Q: What does r2SCAN meta-GGA give for $\mathrm{Ca_{Ba}}$ in cubic barium fluoride (1 in every 8 substituted)?
A: The lattice constant a is 6.107 Å, the mean distance from the doped site to its 8 nearest neighbours is 2.487 Å and the change in volume per atom is -4.163 %.

Task: estimate the r2SCAN meta-GGA result for $\mathrm{Sb_{As}}$ (site 3 of 3) in Ni$_{3}$CoY$_{2}$As$_{4}$ [C222, No. 21] (1 in every 12 substituted).
Answer: lattice constant a 5.848 Å, lattice constant b 5.854 Å, lattice constant c 9.463 Å, mean distance from the doped site to its 5 nearest neighbours 2.526 Å and change in volume per atom 1.843 %

Task: estimate the DFT (PBEsol) result for $\mathrm{Ga_{Zn}}$ (4-fold site) in Zn$_{2}$Au$_{2}$Sr [Cmme, No. 67] (1 in every 12 substituted).
Answer: lattice constant a 6.447 Å, lattice constant b 6.440 Å, lattice constant c 10.03 Å, mean distance from the doped site to its 4 nearest neighbours 2.588 Å and change in volume per atom 0.016 %

Q: What does DFT (PBEsol) give for Sn substituting for Ga in Fe3Ga2 [R-3m] (1 in 14)?
A: The lattice constant a is 4.057 Å, the lattice constant c is 12.88 Å, the mean distance from the doped site to its 14 nearest neighbours is 2.735 Å and the change in volume per atom is 1.699 %.

Q: What does HSE06 hybrid DFT give for Ge3N4 [P31c]?
A: The lattice constant a is 8.209 Å and the lattice constant c is 5.935 Å.
When Ge3N4 (P31c) is measured, a = 8.202, c = 5.941 Å (α).

Q: What does r2SCAN meta-GGA give for Ru$_{2}$Sc$_{3}$Mg [P4/mmm, No. 123]?
A: The lattice constant a is 3.236 Å, the lattice constant c is 10.83 Å, the density is 5.289 g/cm³, the mean distance to the nearest neighbour is 2.811 Å and the shortest distance between two atoms is 2.703 Å.

Q: What does r²SCAN+D3(BJ) give for Ta$_{6}$GeSe$_{11}$ [P31m, No. 157] (middle one of the dopant pairs)?
A: The lattice constant a is 5.955 Å, the lattice constant c is 25.27 Å and the shortest distance between the two Ge atoms is 3.438 Å.

Task: estimate the DFT (PBEsol) result for $\mathrm{N_{O}}$ (next to 4 Gd) in MoGd$_{6}$O$_{12}$ [R$\bar{3}$, No. 148] (4.17% N substitution) (remark: doubtful).
Answer: lattice constant a 9.803 Å, lattice constant c 9.415 Å, mean distance from the doped site to its 4 nearest neighbours 2.273 Å and change in volume per atom -0.020 %

Task: estimate the r2SCAN meta-GGA result for $\mathrm{As_{V}}$ in strontium orthovanadate [R$\bar{3}$m, No. 166] (1 in every 4 substituted).
Answer: lattice constant a 5.604 Å, lattice constant c 20.11 Å, mean distance from the doped site to its 4 nearest neighbours 1.690 Å and change in volume per atom -0.249 %

Task: estimate the r2SCAN meta-GGA result for Ga substituting for Sn in Pd9CuSn2 [P4/mmm] (1 in 4).
Answer: lattice constant a 3.985 Å, lattice constant c 11.48 Å, mean distance from the doped site to its 12 nearest neighbours 2.773 Å and change in volume per atom -1.436 %

Q: What does r2SCAN meta-GGA give for $\mathrm{Fe_{Mn}}$ in Hg$_{3}$MnSe$_{4}$ [P$\bar{4}$3m, No. 215] (1 in every 4 substituted)?
A: The lattice constant a is 6.095 Å, the mean distance from the doped site to its 4 nearest neighbours is 2.452 Å and the change in volume per atom is -0.609 %.

Task: estimate the r2SCAN meta-GGA result for CuMgBa [P4/nmm, No. 129].
Answer: lattice constant a 4.359 Å, lattice constant c 9.587 Å, density 4.105 g/cm³, mean distance to the nearest neighbour 2.951 Å and shortest distance between two atoms 2.732 Å

Task: estimate the r2SCAN meta-GGA result for $\mathrm{Hf_{Zr}}$ in HgZr [P4/mmm, No. 123] (1 in every 16 substituted).
Answer: lattice constant a 3.152 Å, lattice constant c 4.257 Å, mean distance from the doped site to its 12 nearest neighbours 3.097 Å and change in volume per atom -0.171 %

Task: estimate the r2SCAN meta-GGA result for Na substituting for Al in chalcopyrite AgAlSe2 [I-42d] (25% Na).
Answer: lattice constant a 5.939 Å, lattice constant c 11.65 Å, mean distance from the doped site to its 4 nearest neighbours 2.766 Å and change in volume per atom 4.299 %

Q: What does r2SCAN meta-GGA give for Ag substituting for Au in Pd2Au3In3 [P31m] (1 in 9)?
A: The lattice constant a is 7.219 Å, the lattice constant c is 3.277 Å, the mean distance from the doped site to its 12 nearest neighbours is 3.008 Å and the change in volume per atom is -0.018 %.

Task: estimate the r2SCAN meta-GGA result for $\mathrm{Sb_{Te}}$ (3-fold site) in AgTe$_{3}$I [Pmna, No. 53] (1 in every 24 substituted).
Answer: lattice constant a 16.55 Å, lattice constant b 4.883 Å, lattice constant c 8.934 Å, mean distance from the doped site to its 3 nearest neighbours 2.785 Å and change in volume per atom -0.619 %